DFT results

With GGA-PBE, we obtain for CoPd (space group R-3m) a D_calc of 10.27 g/cc, an average nearest-neighbour interatomic distance of 2.648 angstrom, a lattice parameter along the a axis of 2.679 angstrom, a unit cell dimension c of 12.90 angstrom and an average distance from the Co site to its 12 nearest neighbors of 2.664 angstrom.

With GGA-PBEsol, we obtain for CN3Ti4 (space group Pm-3m) (+1% axial strain in the [110] direction) a D_calc of 5.377 g/cc, an average nearest-neighbour interatomic distance of 2.108 angstrom, a shortest C–neighbor distance in the first coordination shell of 2.108 angstrom, a longest C–neighbour distance in the first coordination sphere of 2.120 angstrom and an average lateral strain of -0.220 %.

With GGA-PBE, we obtain for Al2LaO6Sc (space group I-42m) a D_calc of 5.318 g/cc, an average nearest-neighbour interatomic distance of 1.989 angstrom, a lattice parameter along the a axis of 5.275 angstrom, a unit cell dimension c of 7.491 angstrom and an average distance from the Sc site to its 4 nearest neighbors of 2.190 angstrom.

Calculations on C2GeTi4 (space group R3m) with rev-vdW-DF2 yield a D_calc of 4.627 g/cc, an average nearest-neighbour interatomic distance of 2.221 angstrom, a lattice parameter along the a axis of 3.182 angstrom, a unit cell dimension c of 35.37 angstrom and an average Ti-site bond length (first coordination sphere) of 2.260 angstrom.

Calculations on Pt6GaAs (space group P4/mmm) with r²SCAN yield a D_calc of 17.81 g/cc, an average nearest-neighbour interatomic distance of 2.765 angstrom, a lattice parameter along the a axis of 3.958 angstrom, a unit cell dimension c of 7.829 angstrom and an average distance from the As site to its 12 nearest neighbors of 2.808 angstrom.

Calculations on LuNbSi2 (space group Pmc21) with GGA-PBE yield a D_calc of 7.771 g/cc, an average nearest-neighbour interatomic distance of 2.574 angstrom, a lattice parameter along the a axis of 3.778 angstrom, a unit-cell edge length b of 5.291 angstrom, a unit cell dimension c of 6.928 angstrom and an average distance from the Lu site to its 7 nearest neighbors of 2.778 angstrom.

With GGA-PBEsol, we obtain for K3O8Ta (space group I-42m) a D_calc of 3.936 g/cc, an average nearest-neighbour interatomic distance of 1.840 angstrom, a lattice parameter along the a axis of 6.796 angstrom, a unit cell dimension c of 7.788 angstrom and an average K-site bond length (first coordination sphere) of 2.913 angstrom. In experiments on it, a = 6.79, c = 7.9 Å (K3CrO8 type).

Calculations on Ca3AsSb (space group Pm-3m) (-2.4% uniaxial strain along [110]) with GGA-PBEsol yield a D_calc of 3.333 g/cc, an average nearest-neighbour interatomic distance of 2.910 angstrom, a shortest Sb–neighbor distance in the first coordination shell of 3.743 angstrom, a longest Sb–neighbour distance in the first coordination sphere of 3.886 angstrom and an average lateral strain of 0.694 %.